BaSrPd (Imma); r²SCAN; imaginary part of the dielectric constant due to interband transitions at 0.5 eV 34; imaginary part of the dielectric constant due to interband transitions at 0.75 eV 28; imaginary part of the dielectric constant due to interband transitions at 1 eV 25; imaginary part of the dielectric constant due to interband transitions at 1.25 eV 17; imaginary part of the dielectric constant due to interband transitions at 1.5 eV 15; imaginary part of the dielectric constant due to interband transitions at 2 eV 8.5
C₈H₁₂Cl₂N₆O₄ (C2/c, #15); r2SCAN+rVV10; effective mass of electrons along the crystallographic b axis 4.9 m0
La2Au4GaGe3 (P-4m2); r²SCAN; formation energy per atom -0.7 eV/atom
nickel tungstate (C2/m, #12); r2SCAN+U; convex hull distance ΔE_hull 35 meV atom⁻¹; D_calc 6.84 g cm⁻³
C6H8Mn3O10P2 (P21/c); r2SCAN+rVV10; m_e* 2.00 m0
Sc2ZrCuO (P4/mmm); r²SCAN; volume 16 Å3/atom
NaC₆O₂Br₄ (P2₁/c, #14); r2SCAN+rVV10; in-plane effective electron mass m*_e,∥ 3.4 m0; electron DOS effective mass 8.4 m0; electron effective density of states (Nc) at room temperature 6.2e+20 cm^-3; energy separation to the next conduction band of the same spin 0.00 eV; hole mass 4.6 m0; m_h* (∥ layers) 3.1 m0
Mg₅Rh₄Ag (P4/mmm, #123); r²SCAN; unscreened plasma energy of the conduction electrons 5.60 eV; smallest principal value of unscreened ħω_p 5.16 eV; lowest plasmon excitation energy 14.86 eV; −ε_1/ε_2 at 633 nm 0.71; solar absorptance α_s (opaque) 31 %; T_vis of a 10 nm film 31 %
KYHP₃O₁₀ (P1̄, #2); r²SCAN; K 3p electron count per atom (filled states) 6.0; DOS-weighted average of E − E_VBM over occupied K 3p states -10.82 eV; Y 4d electron count per atom (filled states) 1.1; DOS-weighted average of E − E_VBM over occupied Y 4d states -3.36 eV; H 1s electron count per atom (filled states) 0.4; DOS-weighted average of E − E_VBM over occupied H 1s states -7.24 eV
Sc₅VN₆ (C2/m, #12); r²SCAN; largest on-site spin moment (sphere-integrated) 1.27 μ_B
La₂SnCl₂ (P3̄m1, #164); r2SCAN+rVV10; calculated minimum direct band gap 0.86 eV; calculated electronic band gap E_g with SOC included 0.50 eV
barium manganese fluoride (I4/mcm, #140); HSE06; highest Mn on-site moment magnitude within atom-centered spheres 4.19 μ_B [measured: BaMnF4 (Cmc21): ordered moment = 4.8 μB (for Mn, neutron diffraction)]
h-magnesium oxide (P6₃/mmc, #194); r2SCAN + SOC; magnitude of the valence-band spin splitting 0.00 meV; valence-band spin-splitting strength α_v 0.00 eV Å; conduction-band spin splitting Δ_c 0.00 meV; k-linear conduction-band spin-splitting coefficient 0.00 eV Å
LaPd₄In₂Ga (R3̄m, #166); r²SCAN; main component V_zz of the EFG tensor at La -4.19 ×10²¹ V/m²; (V_xx − V_yy)/V_zz at the La site 0.00; magnitude of C_Q(La) 20.9 MHz; highest-frequency La NQR line 4.48 MHz; main component V_zz of the EFG tensor at In 8.09 ×10²¹ V/m²; (V_xx − V_yy)/V_zz at the In site 0.00
BaLaAgTe₃ (P2₁/m, #11); r2SCAN+rVV10; main component V_zz of the EFG tensor at La -2.07 ×10²¹ V/m²; (V_xx − V_yy)/V_zz at the La site 0.59; magnitude of C_Q(La) 10.3 MHz; highest-frequency La NQR line 2.13 MHz
NbRuPtZn (I4̄m2, #119); r²SCAN; optical dielectric constant (real part, 633 nm) 11; absorptive part ε_2 of the complex permittivity for 633 nm light 30